Simulation summary

Compound  Symmetry  Case  Theory  Remark  γ_surf [J m-2]
tetragonal RaPo₃  P4/mbm, No. 127  (100) surface plane, 12.3 Å film  DFT (PBEsol)  -  0.30
orthorhombic ordered AlP₀.₅As₀.₅  Pca2₁, No. 29  (100) surface plane, 6.8 Å film  PET-OMat-S (machine-learned potential)  -  0.34
tetragonal Hf₅C₄N  I4/m, No. 87  (110) surface plane, 10.3 Å film  HSE03  doubtful: it includes the strain energy of another functional's geometry  2.96
orthorhombic BeGeN₂  Pna2₁, No. 33  (010) surface plane, 8.9 Å film  DFT (PBEsol)  -  2.08
Nb5Mo4Ru  P4/mmm  (110) surface, 4.5 Å film  DFT (r2SCAN)  -  2.69
tetragonal La₄HfAs₅  I4, No. 79  (100) surface plane, 14.1 Å film  SevenNet-l3i5 (machine-learned potential)  -  0.77
tetragonal CaCu₂Zn₂  I4/mmm, No. 139  (100) surface plane, 4.1 Å film  DFT (PBEsol)  -  1.01
monoclinic Hf₂NbWC₄  C2/m, No. 12  (010) surface plane, 6.3 Å film  MACE-MPA-0 (machine-learned potential)  -  2.63
SrIrIn2  Cmcm  (001) surface, 8.0 Å film  r2SCAN+SOC  doubtful: it includes the strain energy of another functional's geometry  0.92
trigonal Zn₂Al₇  P-31m, No. 162  (10-10) surface plane, 16.9 Å film  vdW-DF2  doubtful: it includes the strain energy of another functional's geometry  0.49
hexagonal Ca₅Mg  P-6m2, No. 187  (11-20) surface plane, 5.7 Å film  DFT (PBEsol)  -  0.55
tetragonal LaYInGa  P4mm, No. 99  (110) surface plane, 5.2 Å film  DFT (r2SCAN)  -  0.93
MgNiP  P4/nmm  (100) surface, 11.3 Å film  r2SCAN+rVV10  -  1.36
monoclinic AcCN₂F  P2₁/m, No. 11  (010) surface plane, 8.2 Å film  DFT (r2SCAN)  -  0.73
tetragonal TiFePt₂  I4/mmm, No. 139  (100) surface plane, 7.7 Å film  WC  doubtful: it includes the strain energy of another functional's geometry  2.83
tetragonal Zr₅Te₄  I4/m, No. 87  (101) surface plane, 14.3 Å film  DFT (r2SCAN)  -  1.22